Computed values

crystal & space group & system & functional & remark & ²⁷Al quadrupolar coupling constant [MHz] & site spin magnetisation (Voronoi-cell integration) [electrons] \\
\hline
wurtzite AlN & P63mc & C on N's site next to Hf on Al's site, charge -1, spin 1/2, about Cs symmetry, nucleus: Al with 4 N at 1.85 to 1.90 Å, 3.2 Å from the atom with the most spin, mean of 2 alike & DD-PBE0 on HSE06 geometries & - & 2.29 & 0.008 \\
sapphire (alumina) & - & defect pair of a F-for-O substitution and a Cl-for-O substitution, charge -1, spin 1/2, about C1 symmetry, nucleus: Al with 5 O at 1.83 to 2.14 Å, 2.48 Å from the atom with the most spin & PBEsol on HSE06 geometries & this charge is never the stable one & -11.9 & 0.143 \\